Computed values

Within r2SCAN, IInNiO6 (P42nm) is found to have an effective mass of electrons in the (001) plane of 0.34 m₀ and an electron mass parallel to the c-axis of 0.30 m₀.
Within r2SCAN, Ac6TeO12 (R-3) is found to have an effective mass of electrons in the (001) plane of 0.57 m₀ and an electron mass parallel to the c-axis of 0.64 m₀.
Ag2FeO6Sb (P21/c) was studied in r2SCAN+U, where its m_e*[010] equals 2.4 m₀ and its electron mass 5° off the c-axis equals 8.2 m₀.
AgCuSc2O4 (P-6m2) was studied in r2SCAN, where its effective mass of electrons in the (001) plane equals 2.1 m₀ and its electron mass parallel to the c-axis equals 0.51 m₀.
Within r2SCAN, tetragonal perovskite TiSnO3 (P4mm) is found to have an effective mass of electrons in the (001) plane of 0.88 m₀.
Within r2SCAN+rVV10, InMnScTe3 (Cmcm) is found to have an electron mass parallel to the c-axis of 1.2 m₀, a m_e*[010] of 1.8 m₀ and an a-axis electron effective mass of 2.5 m₀.
Within r2SCAN+rVV10, C18H24N2O4 (P-1) is found to have an electron effective mass at 3° from the b axis of 2.1 m₀, a CB effective mass m_e* at 9° from the a* direction of 3.9 m₀ and an electron effective mass along a direction 5° from the reciprocal axis c* of 25 m₀.
Within r2SCAN+rVV10, NpPo2Rb (R-3m) is found to have an effective mass of electrons in the (001) plane of 0.52 m₀ and an electron mass parallel to the c-axis of 1.1 m₀.